We ran HSE06 on r2SCAN+rVV10 geometries on zinc blende Ga0.75Sc0.25N with Gd on 8.33% of the cation sites (stress-free, one quasi-random Ga32Sc12Gd4N48 cell) (remark: not checked against measurements) and found that its relative energy (wurtzite phase = 0) is 71.8 meV per formula unit.

When the 3-cation-layer free-standing (0001) slab of hexagonal wurtzite GaN (P63mc) (2×2 supercell, 3 OH⁻ adsorbed on the positive surface and as many H⁺ on the negative surface per 35 Å² cell) is calculated with r2SCAN+rVV10 (remark: not checked against measurements), the surface energy σ (mean of both faces, relative to the crystal and free H2O at 0 K) is 0.32 J/m² and the energy with respect to bulk wurtzite (P63mc) and gas-phase H₂O at 0 K is 117.1 meV per cation.

When Ti in fcc Al at the Σ = 11 symmetric tilt boundary, GB plane (113), rotation axis [1-10] (substituted for Al where the boundary is most open, one solute atom per 0.93 nm² of grain boundary) is calculated with r²SCAN (remark: this method missed its lab check; may depend on the cell's size), the E_seg vs. substitutional solute in bulk Al (E_seg < 0: segregation favored) is -0.05 eV.

We ran HSE on substitutional N on the S site in freestanding 2H-MoS₂ monolayer (remark: such sites, shapes and spins missed their lab check) and found that its total spin moment, charge state +1 is 0.0 μ_B, its nearest-neighbour N–Mo distance in charge state +1 is 1.96 Å, its Bader partial charge on the N atom, cell charge +1 is -1.11 e, its total spin moment, charge state 0 is 1 μ_B, its nearest-neighbour N–Mo distance in charge state 0 is 1.99 Å and its Bader partial charge on the N atom, cell charge 0 is -1.10 e.

When the F–N complex (F_O–N_O) in hafnium zirconium oxide (HfZrO₄) (Pc, no. 7) (polar orthorhombic phase, Hf and Zr in alternate (001) planes, charge 0, on the O site with 2 Zr at 2.04 to 2.16 Å and 1 Hf at 2.13 Å and the O site with 2 Hf at 2.12 to 2.24 Å and 2 Zr at 2.15 to 2.26 Å, atom: N with 2 Zr at 2.10 to 2.20 Å, 2 Hf at 2.12 to 2.17 Å, 1 F at 2.53 Å and 4 O at 2.60 to 2.72 Å, part of the defect) is calculated with r2SCAN ΔSCF (remark: such values missed their lab check), the N 1s BE shift referenced to the nitrogen-on-oxygen defect with charge -1 is 0.25 eV, the initial-state term of ΔEB(N 1s) (reference: N on the O site, defect charge -1) is 0.24 eV and the core-hole screening contribution to the N 1s binding-energy shift with respect to substitutional N_O with charge -1 is 0.01 eV.

We ran ωB97M-V//ωB97X-D3(BJ) on gaseous Mo(O)H (name: hydridooxomolybdenum) (remark: not checked against measurements; a ground state's spin is unsure) and found that its adiabatic electron affinity (AEA) is 1.19 eV and its vertical detachment energy (VDE) of the anion is 1.28 eV.

We ran r²SCAN on an O atom (bonded to 2 Ga and 1 Zn; 3.12 Å from the defect) at interstitial H (charge -1; as H on metal; nearest metals Zn at 1.7 Å, Ga at 1.7 Å, Zn at 3.1 Å, Ga at 3.2 Å and Zn at 3.2 Å) in amorphous gallium zinc oxide with an atomic Ga:Zn ratio of 5:1 (remark: not checked against measurements; a learned potential made the glass; usually not the lowest form at this charge; includes a lasting rearrangement of the glass; without the cell's charged background, about 0.2 eV higher per unit of positive charge; with the core hole its sign may differ) and found that its O 1s XPS binding energy shift (initial-state approximation) referenced to the mean of all O sites in the defect-free film is 0.07 eV and its O 1s BE shift (initial state only, same atom, defective minus pristine) is 0.05 eV.

When the gas-phase ion-pair formation e⁻ + SiMe(OH) → Si(OH)⁺ + CH3⁻ + e⁻ is calculated with CCSD(T)//ωB97X-D3(BJ) (remark: not checked against measurements), the thermochemical reaction threshold ΔE(0 K) is 9.73 eV.

When hydrogen loss from adsorbed HCHO (HCHO* → HCO* + H*) on the Ir(111) slab carrying 1.9 preadsorbed C5H4Me groups per nm² (slab area 1.61 × 10⁻¹⁴ cm² per cell) is calculated with harmonic transition-state theory on r2SCAN+rVV10//rev-vdW-DF2 (remark: the same calculation in rev-vdW-DF2 missed its lab check on clean surfaces' barriers; any barrier to entering the layer is left out; the saddle is mainly another motion than the bond's breaking), the log10 of the reactive uptake coefficient at 300 °C, excluding site blocking by the layer is 0.0.

We ran PBE0-D3(BJ)/SMD//B3LYP-D4 on the aqueous oxidation of the Si-Si bond of Si(OH)2F-SiH3 (a cluster model of silicon) by peracetic acid (3 further explicit waters, etchant at 1 mol/L, multistep oxidation) (remark: this method missed its lab check) and found that its largest free energy barrier at 25 °C measured from the reactants or any preceding minimum is 51.8 kJ mol⁻¹ and its log10 of the Eyring rate constant per bond (s⁻¹) at 25 °C and 1 M etchant is 3.7.

We ran r2SCAN-D4//ωB97X-D3(BJ) on the gas-phase dissociation Nb(O)Me2 → Nb(O)Me + CH3 (remark: not checked against measurements) and found that its bond dissociation energy (BDE) at 0 K is 2.85 eV.

When trimethylamine adsorbed on methylated amorphous SiO₂ with 2.8 Si-CH₃/nm² and 1.4 OH/nm² (model of SiOCH) (1.45 nm² of surface per supercell) is calculated with transition-state theory on HSE06-D3(BJ)//r2SCAN+rVV10 (remark: not checked against measurements; one patch of a glass that a learned potential made; the slab may have a lower form), the Arrhenius activation energy for molecular desorption (250 °C) is 0.73 eV, the log10 of the molecular desorption rate constant in s⁻¹ at 150 °C is 7.4, the log10 of the molecular desorption rate constant in s⁻¹ at 250 °C is 9.1, the log10 of the molecular desorption rate constant in s⁻¹ at 350 °C is 10.2 and the log10 of the molecular desorption rate constant in s⁻¹ at 450 °C is 11.0.

When the (111) coherent twin boundary in cadmium telluride (CdTe) (F-43m, no. 216) (ortho-twin, ε⊥ = −3%, work term at constant σ⊥ included) is calculated with HSE06 on r2SCAN geometries, the change in electron potential energy across the fault in the direction of the cation face is 0.011 eV.

When a C atom (in C4H10AlO; bonded to 3 H and C; one of 2 alike) of reacted AlMe2(OiPr) (split into C4H10AlO (on Co and Si) and CH3 (on Si)) on pristine CoSi₂(111) terminated by a complete Si–Co–Si triple layer (surface concentration Γ = 0.91 nm⁻²) is calculated with r2SCAN on r2SCAN+rVV10 geometries (remark: other products may be lower; the hole is probably overscreened in this small cell), the final-state Bader charge of C, including the core-hole charge is -1.10 e and the extra electrons in the adsorbate's Bader volumes with the core hole relative to the ground state (overestimate of charge transfer) is 0.39.

When P_Si at the (211) twin boundary in C11b MoSi₂ (1 solute atom per 0.85 nm²) is calculated with GGA-PBEsol (remark: not checked against measurements), the minimum segregation energy over all sites, relative to a substitutional site in bulk MoSi₂ (negative if bound) is -0.39 eV.

We ran scalar-relativistic r2SCAN on an isolated C⁰–Cd⁰ atom pair (collision: head-on, energy: CM frame, electronic state: lowest found) (remark: not checked against measurements) and found that its classical turning point at 1 eV is 1.650 Å, its classical turning point at 3 eV is 1.531 Å, its classical turning point at 10 eV is 1.325 Å, its classical turning point at 30 eV is 1.090 Å, its classical turning point at 100 eV is 0.830 Å and its classical turning point at 300 eV is 0.625 Å.

We ran ωB97X-D3(BJ) on gaseous MoO2ClBr⁺ (doublet, cation of: bromochlorodioxomolybdenum) and found that its shortest Mo–O bond length (central atom to ligand) is 1.642 Å, its longest Mo(center)–O(ligand) distance is 1.649 Å, its d(Mo–Cl) is 2.198 Å, its d(Mo–Br) is 2.579 Å, its θ_Br-Mo-Cl is 117 ° and its minimum Br-Mo-O angle is 99 °.

We ran r2SCAN+rVV10 on the reaction Si-H* + SiMe3(OMe) → Si-SiMe3* + MeOH (ligand exchange on a hydrogen-ended surface) on Si(100)-(2×1), with one H on each dimer atom (1.18 nm² cell) and found that its Si-Si bond length of the newly formed bond in the product is 2.37 Å.

We ran GGA-PBEsol on adsorbed atomic S on the (111) surface of Cu (Fm-3m) (unreconstructed, with the B step (close-packed, with a triangular microfacet), on the vicinal (332) surface with terraces 11.7 Å wide, one S per 7.6 Å of step, with S at the step, bonded to 2 Cu of the step's edge, 1 Cu of the step's foot and 2 Cu of the terrace) (remark: converged only to about 0.04 eV) and found that its ΔΦ relative to the clean surface is 0.13 eV.

We ran RPBE//rev-vdW-DF2 on the reaction Al(CH3)3* → Al(CH3)2* + CH3* on Al-terminated RuAl(100) precovered with 2.8 CH3 per nm² (slab area 1.07 × 10⁻¹⁴ cm² per cell) and found that its activation energy from the adsorbed reactant is 0.95 eV, its energy of the activated complex relative to the reactant in the gas phase is 0.54 eV and its ΔETS relative to the clean surface (gas-phase reference for both) is 0.24 eV.

When an interstitial Ga in OSG (SiCOH) (a quarter of bridging linkages CH₂) (q = +2, average of the lowest-energy sites of the cells) is calculated with r²SCAN (remark: the glass is a bond-switching model), the electrons lost by Ga according to Bader charge analysis is 1.27 e and the net spin moment is 1 μ_B.

When a Ga atom (bonded to 6 O at 1.88 to 2.16 Å) in amorphous In-Ga-Zn oxide (In:Ga:Zn = 2:2:1) (defect-free, quenched sample 5) is calculated with HSE06 on r2SCAN geometries (remark: such values missed their lab check; a learned potential made the glass), the NQCC C_Q for Ga-71 is -25.5 MHz.

We ran LAK on r2SCAN geometries on an O atom (bonded to 2 In and 1 Ga; 3.46 Å from the defect) at an O vacancy (charge 0; the missing O was bonded to 2 In and 1 Zn; nearest metals In at 1.8 Å, Zn at 2.1 Å, In at 2.5 Å, Ga at 3.1 Å and Ga at 3.6 Å) in a-InGaZnO₄ (low density, 5.24 g/cc) (remark: such values missed their lab check; a learned potential made the glass) and found that its NQCC C_Q for ¹⁷O is 4.67 MHz.

We ran HSE06+rVV10 on r2SCAN+rVV10 geometries on single Mo atom on freestanding pristine monolayer WS₂ in the 1H phase (adsorption geometry, 81-atom sheet under periodic boundary conditions) and found that its E_HOMO vs. vacuum level on the side with the atom is -4.28 eV and its ε_LUMO relative to E_vac on the atom's side is -3.79 eV.

We ran r2SCAN+rVV10 on a SrTiO₃/LaScO₃ superlattice (perovskite structure, (111) orientation) (1 and 1 cation planes in turn, stress-free, space group Pc, pseudocubic axes a ≤ b ≤ c) (remark: not checked against measurements; omits the quantum motion that keeps real SrTiO3 non-polar) and found that its mean Ti polar displacement ⟨ua⟩ is 0.013 Å, its polar displacement parallel to b averaged over titanium sites is 0.005 Å and its avg. Ti polar shift ∥ c is 0.005 Å.

When the system of one Br atom and an unsupported graphene layer with one vacant C site is calculated with r2SCAN+rVV10 (remark: barely checked against measurements), the binding energy Eb at the lowest-energy site (with respect to the isolated atom, positive for binding) is 2.37 eV and the energy relative to ½ Br2 (at its deepest site) is -1.21 eV.

When C on Sb's site in AlSb (F-43m) is calculated with DD-RSH-CAM (remark: this method missed its lab check), the q_max (stable charge states) is 0.00 e and the lowest value of q among the stable charge states is -1 e.

When an H that isn't a hydroxyl's at an O vacancy holding one H (charge 0; with one electron trapped on metals) in amorphous In-Ga-Zn-O (In:Ga:Zn = 1:3:6) is calculated with r²SCAN (remark: not checked against measurements; a learned potential made the glass; such forms are almost never the stable ones; some sites may ionize in a larger cell), the isotropic ¹H hyperfine coupling (mean over the 3 sites where it's bonded to 1 In and 1 Zn) is 86 MHz.

We ran r2SCAN+rVV10 on the reaction O-H* + Ru(tmm)(CO)3 → O-Ru(CO)3(tmm·H)* (Ru(tmm)(CO)3 = tricarbonyl(trimethylenemethane)ruthenium) at a full inhibitor layer of bis(dimethylamino)dimethylsilane (bound by SiMe2(NMe2)2 + H* → SiC4H12N* + C2H7N; 2.0 per nm²), less one molecule per cell, on amorphous TiO₂ film surface with an areal OH density of 4.1/nm² (1.46 nm² of surface per supercell) (remark: one patch of a glass that a learned potential made) and found that its transition-state H–C distance (reacting atoms) is 2.00 Å, its transition-state Ru–O distance (reacting atoms) is 2.68 Å, its transition-state O–H distance (reacting atoms) is 0.99 Å and its transition-state Ru–C distance (reacting atoms) is 3.14 Å.

When the etch step HCl(g) → Cl (on 1 Hf) + H (on 1 O) (HCl splitting its H-Cl bond, starting over Hf and O) on adsorbate-free m-HfO₂(-111) (periodic surface cell, 1.31 nm² in area) is calculated with r2SCAN+rVV10 (remark: not checked against measurements), the product energy with respect to the separated reactants is -2.16 eV.

When a Ti vacancy in a stack of monoclinic HfO2(010) between TiN(001) electrodes with 3.7 more O per nm² (N = 9.4×10¹³ cm⁻², inside the electrode at 4.2 Å from interface 1, first shell of 6 N) is calculated with HSE (remark: one site in one model; only its sign was checked against measurements), the shift in electron barrier height (positive if the EWF increases) is 0.00 eV.

When a Ga atom (with a share of the trapped electrons; neighbours O at 1.87 and 1.94 Å; nearest metal Ga at 2.49 Å; 3.2 Å from the defect) at interstitial H (charge -1; as a hydroxyl; nearest metals Ga at 2.4 Å, Ga at 2.4 Å, Ga at 2.8 Å, Ga at 3.2 Å and Ga at 3.4 Å) in amorphous form of Ga₂O₃ is calculated with r²SCAN (remark: not checked against measurements; a learned potential made the glass; metals trap two of the electrons, and in HSE06 such forms are almost never as stable as charge +1; includes a lasting rearrangement of the glass; without the cell's charged background, about 0.2 eV higher per unit of positive charge; with the core hole its sign may differ), the Ga 1s XPS binding energy shift (initial-state approximation) referenced to the mean of all Ga sites in the defect-free film is 0.44 eV and the Ga 1s BE shift (initial state only, same atom, defective minus pristine) is -0.21 eV.